DFT results

According to LAK on r²SCAN geometries, an O atom (bonded to 1 In, 1 Ga and 1 Zn; 2.70 Å from the defect) at an O vacancy (charge +2; the missing O was bonded to 2 In, 1 Ga and 1 Zn; nearest metals Ga at 2.2 Å, In at 2.3 Å, In at 2.6 Å, Zn at 3.7 Å and Zn at 3.7 Å) in a-InGaZnO4 at a low density of 5.53 g/cm³ (remark: such values missed their lab check; a learned potential made the glass; includes a lasting rearrangement of the glass) has a nuclear quadrupole coupling constant C_Q of ¹⁷O of 5.09 MHz.